rev-vdW-DF2 run on ZrPd [P4/nmm], on the lattice of NbPd (remark: doubtful) finished: Fermi velocity averaged over the Fermi surface = 3.579 10⁵ m/s
MACE-MPA-0 (machine-learned potential) run on Y4AlSb5 [I4/m] (remark: without LO-TO splitting) finished: top zone-centre optical mode = 149 cm-1
hybrid DFT (HSE06) run on Au3Mg [I4/mmm], +2% strain along [001], no Poisson relaxation finished: N(E) within ~0.2 eV of EF = 0.250 states/eV per atom, Fermi velocity averaged over the Fermi surface = 13.84 10⁵ m/s, strain energy = 3.189 meV atom⁻¹, applied uniaxial stress (σ > 0 for tension) = 2.822 GPa
PET-OMat-S (machine-learned potential) run on ordered Cd0.5Hg0.5VO3 [P1], 50% unlike-species pairs, P1 ordering finished: E_rel (reference: P1 ordering, 100% unlike pairs) = 0.344 meV atom⁻¹